According to LAK on r2SCAN geometries, an O atom (bonded to 3 In; 2.95 Å from the defect) at an O vacancy holding one H (charge -1; as H on metal; the missing O was bonded to 4 In; nearest metals In at 1.9 Å, In at 2.0 Å, In at 2.5 Å, In at 2.7 Å and Ga at 3.6 Å) in low-density non-crystalline InGaZnO4 (mass density 5.53 g/cm³) (remark: such values missed their lab check; a learned potential made the glass; metals trap two of the electrons, and in HSE06 such forms are almost never as stable as charge +1; includes a lasting rearrangement of the glass) has a quadrupole coupling C_Q of ¹⁷O of 3.24 MHz.